Calculated properties

## BH<sub>2</sub>OC(CF<sub>3</sub>)(CHC(CF<sub>3</sub>)(O))(ads) → BHOC(CF<sub>3</sub>)(CHC(CF<sub>3</sub>)(O))(ads) + H(ads) on Ir(211)
r2SCAN+rVV10//rev-vdW-DF2 results
remark: the same calculation in rev-vdW-DF2 missed its lab check; a bond is so stretched that an adsorbate may be little more than its pieces; a lower, chelated state may have been missed; the barrier may be far too high, as the path may not begin at the reactant's lowest pose
activation barrier from the adsorbed reactant: 0.13 eV